{"compound": "monoclinic HfO2(001) after fluorination, with 7.6 F atoms/nm² in bridge sites", "system": "surface Hf atom (bonded to 5 O and 2 F; 1.4 Å below the surface's top heavy atom; one of 4 alike)", "method": "HSE06 ΔSCF on r2SCAN+rVV10 geometries", "remark": "its lab check passed, but had no case like this; one of several forms of this termination; the surface is metastable, as it has a lower form; less sure for a transition metal in a compound", "core-level Hf 4f7/2 binding-energy shift (relative to the substrate's own line) [eV]": 0.32}